First-principles data

Within PBEsol+SOC, Ru8Si (I4/mmm) is found to have a theoretical bandgap energy of 0.00 eV.
Within HSE06 hybrid DFT, Sr2CdF6 (Cmce) is found to have a theoretical bandgap energy of 6.72 eV.